DFT results

| formula | space group | theory | result |
|---|---|---|---|
| CdGaSbTe | R3m | HSE06 | calculated direct gap E<sub>g</sub>^dir 0.69 eV; calculated band-gap energy (incl. SOC) 0.41 eV; calculated smallest direct gap including spin–orbit coupling (SOC) 0.41 eV |
| monoclinic Cd<sub>3</sub>AsI<sub>2</sub>Cl | Pm, no. 6 | r2SCAN+rVV10 | valence-band separation E<sub>v1</sub> − E<sub>v2</sub> 0.18 eV |
| hexagonal Sr<sub>2</sub>Au<sub>2</sub>BiSb | P-6m2, no. 187 | r2SCAN+rVV10 | volume-normalized absorption cross section of a small nanosphere in water (400–700 nm) 13 μm²/μm³; volume-normalized absorption cross section of a small nanosphere in water (700–1350 nm) 2.3 μm²/μm³ |
| Cd2P3Cl | C2/c | r2SCAN | electric field gradient (EFG) V<sub>zz</sub> at cadmium nuclei -15.7 ×10²¹ V/m²; asymmetry parameter of the electric field gradient at Cd 0.83; electric field gradient (EFG) V<sub>zz</sub> at chlorine nuclei -6.56 ×10²¹ V/m²; asymmetry parameter of the electric field gradient at Cl 0.02; abs(C<sub>Q</sub>) for Cl 13.0 MHz; highest ν<sub>NQR</sub>(Cl) 6.48 MHz |
| HgCd4S5 | R3m | r2SCAN+rVV10 | average Bader charge of Hg 0.59 e; average Bader charge of Cd 0.93 e; average Bader charge of S -0.86 e |
| trigonal KSrSmBr<sub>6</sub> | P-31c, no. 163 | r2SCAN+rVV10 | 3p orbital population per K atom (occupied states) 6.0; centroid of the occupied K 3p PDOS (E<sub>VBM</sub> = 0) -11.62 eV; 5d orbital population per Sm atom (occupied states) 1.7; 4p orbital population per Br atom (occupied states) 5.6; centroid of the occupied Br 4p PDOS (E<sub>VBM</sub> = 0) -1.02 eV |
| rhombohedral CaNi<sub>2</sub>Si | R-3m, no. 166 | r2SCAN | Ca 3d PDOS at E<sub>F</sub> (states/eV/Ca atom) 0.24; Ni 3d PDOS at E<sub>F</sub> (states/eV/Ni atom) 0.50; Si 3p PDOS at E<sub>F</sub> (states/eV/Si atom) 0.42 |
| rhombohedral ScIn<sub>2</sub>CrO<sub>6</sub> | R3, no. 146 | r2SCAN+U shifted to the HSE06 gap | direct absorption onset at α = 1 μm⁻¹ 4.34 eV; calculated absorption threshold measured from the band-gap energy 0.75 eV; direct absorption onset at α = 10 μm⁻¹ 4.92 eV; direct-transition absorption coefficient α(589 nm) 0.00 per μm; maximum theoretical PV efficiency for a 0.5-micrometer-thick absorber (direct absorption only) 0.0 % |